Calculated properties

A surface Ga atom (bonded to 3 N, and to Cl of the adsorbate; 1.9 Å below the adsorbate-free surface's top heavy atom) beside reacted SiMe3Cl (split into C3H10OSi (with OH from the slab, with no bond to the surface) and Cl (on Ga)) on (0001) face of GaN with three quarters of its outermost gallium atoms bound to OH and the remainder to H₂O (coverage 0.95 × 10¹⁴ cm⁻²) was studied in r²SCAN+rVV10 (remark: the slab has an unscreened polarization field; the surface is metastable, as it has a lower form; other products may be lower), where its bond length d(Ga-N) equals 1.94 angstrom and its Ga–Cl(ads) bond length equals 2.20 angstrom.